| compound | symmetry | theory | calculated bandgap [eV] |
|---|---|---|---|
| tetragonal Br1 Cs1 F1 | I4/mmm, tetragonal | r²SCAN | 2.89 |